DFT results

| Compound | Space group | System | Method | Remark | Result |
|---|---|---|---|---|---|
| ReAu5 | Amm2, #38 | - | HSE06 | doubtful | volume 17 Å³ per atom |
| TaNbAsP | Pc, #7 | substitutional Zr on the Ta site (site 1 of 2), 1 in 8 | PBEsol | doubtful | substitution energy E_sub -0.7 eV |
| Ba2CuZnO4 | P4/mmm | Sb substituting for Cu, 1 in 4 | PBEsol | - | substitution energy E_sub 0.6 eV |
| Bi2SSe2 | R3m, #160 | - | r²SCAN+rVV10 | - | conduction-band effective mass 0.19 m_e |
| BaLaNO | Pmc21, #26 | substitutional P on the N site, 25% P | GW (G0W0@HSE06) | - | theoretical largest energy gap near the Fermi level 2.100 eV; theoretical occupied-unoccupied gap 2.100 eV |
| ZrNbSb (100) surface | Pnma, #62 | 3.7 Å film | HSE06 | doubtful: it includes the strain energy of another functional's geometry | surface formation energy 2.0 J/m^2 |
| dolomite-type CaCoC2O6 | - | - | HSE06 | - | theoretical largest energy gap near the Fermi level 4.479 eV; theoretical occupied-unoccupied gap 4.479 eV; largest on-site spin moment 2.724 μB |
| Fe2PtNi (11-20) surface | R-3m, #166 | 3.9 Å film | HSE12s | - | theoretical band gap 0.0 eV |
| Cd2Zn4S3Te3 | P3m1, #156 | neutral vacancy on the S sublattice (next to 4 Zn), 48-atom cell, from the pure elements | r2SCAN | - | formation enthalpy 3.5 eV |
| AgIrAu10 | P-1 | - | PBEsol | - | ρ 18.80 g/cm³; average distance from each atom to its closest neighbor 2.814 Å; a-axis lattice constant 5.789 Å; lattice parameter b 6.332 Å; c-axis lattice parameter 6.432 Å; mean bond length at the Ir site for 12-fold coordination 2.844 Å |
| ZrIr (001) surface | Cmcm, #63 | 8.6 Å film | LDA | doubtful: it includes the strain energy of another functional's geometry | surface formation energy 2.3 J/m^2 |
| Nb3Ru4Cu (100) surface | I4/mmm, #139 | 6.6 Å film | PBEsol | - | surface formation energy 2.6 J/m^2 |
| TiSn4S9Se | P1 | neutral Sn-on-S antisite (site 9 of 9), 30-atom cell, from the pure elements | MS1 | doubtful: it includes the strain energy of another functional's geometry | formation enthalpy 2.0 eV |
| InAl3P2As2 | P-4m2 | neutral As-on-Al antisite (next to 2 As and 2 P), 32-atom cell | sX-LDA | - | theoretical occupied-unoccupied gap 0.000 eV |
| Pb7SSe4Te2 | Fmm2, #42 | substitutional In on the Pb site (site 3 of 7), 1 in 14 | r2SCAN | - | theoretical occupied-unoccupied gap 0.000 eV |
| HfZr2Ti2N5 (110) surface | I4mm, #107 | 6.6 Å film | PBEsol | - | surface formation energy 1.5 J/m^2 |
| SrLa5In6 | Immm, #71 | - | BLYP | - | average DOS within approximately ±0.4 eV of the Fermi level 0.823 states/eV per atom |
| BaPd2Au | R-3m | - | SCAN+rVV10 | doubtful: it includes the strain energy of another functional's geometry | formation energy from the elements -0.6 eV/atom |
| ZrSe2Cl2 | C2/m, #12 | - | PET-OMAD-S+D3(BJ) (machine-learned potential) | without LO-TO splitting | highest phonon wavenumber at q = 0 (without LO–TO splitting) 311 1/cm |
| NiVO4 | C2/c, #15 | - | PBEsol | - | elastic Debye temperature θD 498.5 K |
| n = 2 Ruddlesden–Popper Sr3Ti2O7 | - | substitutional P on the Ti site, 1 in 8 | B1WC | doubtful | total spin moment ms of the cell 0.000 μB; largest on-site spin moment 0.000 μB |
| TaNbS4 | Pm, #6 | - | HSE06+D3(BJ) | - | theoretical band gap 0.0 eV |
| Zr5NbC6 | C2/m, #12 | neutral vacancy on the C sublattice (site 2 of 2), 36-atom cell, from the pure elements | rev-vdW-DF2 | doubtful: it includes the strain energy of another functional's geometry | formation enthalpy 1.1 eV |
| TiIrCuAl6 | P4mm, #99 | - | HSEsol | - | average DOS within approximately ±0.4 eV of the Fermi level 0.336 states/eV per atom |
| MoP2 | Cmc21 | (100) surface, 6.2 Å film | MS-PBEl | doubtful: it includes the strain energy of another functional's geometry | surface formation energy 2.3 J/m^2 |
| Cu3Au-type NbIr3 | - | - | PBEsol | - | average DOS within approximately ±0.4 eV of the Fermi level 0.440 states/eV per atom |
| Co2IrCu2Al3 | Pmm2, #25 | - | r2SCAN | - | magnetic moment per atom 0.2 μB/atom |
| Hf3Ta3Zr2V | R3, #146 | - | HSE06 | - | average DOS within approximately ±0.4 eV of the Fermi level 0.890 states/eV per atom |
| BaRh6Si4 | P-6m2 | Ga substituting for Si (9-fold site), 1 in 12 | PBEsol | - | substitution energy E_sub 1.4 eV |
| VNICl3 | P-1 | sheet, 2 layers | HLE17 | - | conduction band minimum below the vacuum level 7.0 eV |
| Pd3B | P6322, #182 | - | PET-OMAD-S (machine-learned potential) | - | Voigt–Reuss–Hill shear modulus 52.54 GPa; Young's modulus (Voigt–Reuss–Hill average) 144.6 GPa; C11 262.6 GPa; C12 169.6 GPa; C13 158.3 GPa; C33 249.1 GPa |
| Sn3Si4C3 | P1, #1 | neutral vacancy on the C sublattice (site 3 of 3), 30-atom cell, from the pure elements | PBEsol | - | formation enthalpy 0.5 eV |